A nearest-neighbor C_O–C_O pair in alpha-Al2O3 (ground-state configuration in each charge state) was studied in HSE06 (remark: the supercell may bias an open shell's anisotropy; not checked against measurements), where its transition level above the valence band top at a hydrostatic volume change of -1.5% (+2/+1) equals 3.558 eV, its transition level above the valence band top at a hydrostatic volume change of +1.5% (+2/+1) equals 3.618 eV, its transition level above the valence band top at -2% biaxial strain in the (001) plane (+2/+1) equals 3.426 eV, its transition level above the valence band top at -1% strain under uniaxial stress along [100] in the most favourable orientation (+2/+1) equals 3.562 eV and its transition level above the valence band top at +1% strain under uniaxial stress along [100] in the most favourable orientation (+2/+1) equals 3.599 eV.
A nearest-neighbor Ta_Hf–Y_Hf pair in monoclinic HfO2 (ground-state configuration in each charge state) was studied in HSE06 (remark: the supercell may bias an open shell's anisotropy; not checked against measurements), where its transition level above the valence band top at a hydrostatic volume change of -1.5% (+1/0) equals 0.309 eV, its transition level above the valence band top at a hydrostatic volume change of +1.5% (+1/0) equals 0.317 eV, its transition level above the valence band top at -2% biaxial strain in the (001) plane (+1/0) equals 0.324 eV, its transition level above the valence band top at +2% biaxial strain in the (001) plane (+1/0) equals 0.340 eV, its transition level above the valence band top at -1% strain under uniaxial stress along [100] (+1/0) equals 0.314 eV and its transition level above the valence band top at +1% strain under uniaxial stress along [100] (+1/0) equals 0.299 eV.
A nearest-neighbor S_Si–Sn_Si pair in diamond cubic Si (ground-state configuration in each charge state) was studied in HSE06, where its transition level above the valence band top at a hydrostatic volume change of -1.5% (+2/+1) equals 0.589 eV, its transition level above the valence band top at a hydrostatic volume change of +1.5% (+2/+1) equals 0.599 eV, its transition level above the valence band top at -2% biaxial strain in the (001) plane in the most favourable orientation (+2/+1) equals 0.460 eV, its transition level above the valence band top at +2% biaxial strain in the (001) plane in the most favourable orientation (+2/+1) equals 0.405 eV, its transition level above the valence band top at -1% strain under uniaxial stress along [110] in the most favourable orientation (+2/+1) equals 0.508 eV and its transition level above the valence band top at +1% strain under uniaxial stress along [110] in the most favourable orientation (+2/+1) equals 0.539 eV.
A nearest-neighbor Mg_Si–Mg_Si pair in alpha-quartz SiO2 (ground-state configuration in each charge state) was studied in HSE06 (remark: the supercell may bias an open shell's anisotropy; depends on the cell's size; not checked against measurements), where its transition level above the valence band top at a hydrostatic volume change of -1.5% (-1/-2) equals 4.199 eV, its transition level above the valence band top at a hydrostatic volume change of +1.5% (-1/-2) equals 4.246 eV, its transition level above the valence band top at +2% biaxial strain in the (001) plane (-1/-2) equals 4.415 eV and its transition level above the valence band top at +1% strain under uniaxial stress along [100] in the most favourable orientation (-1/-2) equals 4.231 eV.
A nearest-neighbor Sc_Al–Sc_Al pair in wurtzite AlN (ground-state configuration in each charge state) was studied in HSE06 (remark: its two charges lie on unlike sites or axes; not checked against measurements), where its transition level above the valence band top at a hydrostatic volume change of -1.5% (0/-1) equals 5.263 eV, its transition level above the valence band top at a hydrostatic volume change of +1.5% (0/-1) equals 5.159 eV, its transition level above the valence band top at -2% biaxial strain in the (001) plane (0/-1) equals 5.339 eV, its transition level above the valence band top at +2% biaxial strain in the (001) plane (0/-1) equals 5.037 eV, its transition level above the valence band top at -1% strain under uniaxial stress along [100] in the most favourable orientation (0/-1) equals 5.227 eV and its transition level above the valence band top at +1% strain under uniaxial stress along [100] in the most favourable orientation (0/-1) equals 5.176 eV.
Within HSE06, a nearest-neighbor Mn_Ga–Be_i pair in wurtzite GaN (space group P6_3mc) (ground-state configuration in each charge state) (remark: the pair may not be bound; not checked against measurements) is found to have a transition level above the valence band top at a hydrostatic volume change of -1.5% (+3/+2) of 0.064 eV, a transition level above the valence band top at a hydrostatic volume change of +1.5% (+3/+2) of 0.050 eV, a transition level above the valence band top at -2% biaxial strain in the (001) plane (+3/+2) of 0.066 eV, a transition level above the valence band top at -1% strain under uniaxial stress along [100] in the most favourable orientation (+3/+2) of 0.059 eV and a transition level above the valence band top at +1% strain under uniaxial stress along [100] in the most favourable orientation (+3/+2) of 0.037 eV.
Within HSE06, a nearest-neighbor O_C–Vac_Si pair in zinc blende SiC (ground-state configuration in each charge state) (remark: the spin is unsure; not checked against measurements) is found to have a transition level above the valence band top at a hydrostatic volume change of -1.5% (0/-1) of 2.190 eV, a transition level above the valence band top at a hydrostatic volume change of +1.5% (0/-1) of 2.166 eV and a transition level above the valence band top at -1% strain under uniaxial stress along [110] in the most favourable orientation (0/-1) of 2.105 eV.
C on N's site next to C on Si's site in beta-Si3N4 (space group P63/m) (in its lowest form at each charge) was studied in HSE06 (remark: not checked against measurements), where its transition level above the valence band top at a hydrostatic volume change of -1.5% (-1/-3) equals 4.798 eV, its transition level above the valence band top at a hydrostatic volume change of +1.5% (-1/-3) equals 4.636 eV, its transition level above the valence band top at -2% biaxial strain in the (001) plane (-1/-3) equals 4.701 eV, its transition level above the valence band top at -1% strain under uniaxial stress along [100] in the most favourable orientation (-1/-3) equals 4.706 eV and its transition level above the valence band top at +1% strain under uniaxial stress along [100] in the most favourable orientation (-1/-3) equals 4.700 eV.
A nearest-neighbor Hf_Y–O_i pair in bixbyite Y2O3 (ground-state configuration in each charge state) was studied in HSE06 (remark: not checked against measurements), where its transition level above the valence band top at a hydrostatic volume change of -1.5% (+1/-1) equals 1.849 eV, its transition level above the valence band top at a hydrostatic volume change of +1.5% (+1/-1) equals 1.845 eV, its transition level above the valence band top at -2% biaxial strain in the (001) plane in the most favourable orientation (+1/-1) equals 1.864 eV, its transition level above the valence band top at +2% biaxial strain in the (001) plane in the most favourable orientation (+1/-1) equals 1.834 eV, its transition level above the valence band top at -1% strain under uniaxial stress along [110] in the most favourable orientation (+1/-1) equals 1.851 eV and its transition level above the valence band top at +1% strain under uniaxial stress along [110] in the most favourable orientation (+1/-1) equals 1.856 eV.